First-principles data

According to PBE+D3(BJ), a sheet of 2H-NbS2 (P63/mmc) (3 layers) has a mean distance to the nearest neighbour of 2.467 Å, a height between the outermost atoms of 15.12 Å and a mean spacing of the layers of 5.993 Å. At the DFT-PBEsol level, Ta2W3 (010) (No. 69) (4.6 Å thick layer) shows a mean distance to the nearest neighbour of 2.635 Å, a distance between the film's outermost nuclei of 2.281 Å and a shortest distance between two atoms of 2.552 Å. According to DFT-PBEsol, the (100) surface of CaC2-type LuC2 (I4/mmm) (3.5 Å film) has a mean distance to the nearest neighbour of 1.657 Å, a distance between the film's outermost nuclei of 2.045 Å and a shortest distance between two atoms of 1.306 Å. At the DFT-PBEsol level, the (001) surface of CrSi (P213) (4.5 Å film) (remark: doubtful) shows a mean distance to the nearest neighbour of 2.239 Å, a distance between the film's outermost nuclei of 2.733 Å and a shortest distance between two atoms of 2.146 Å.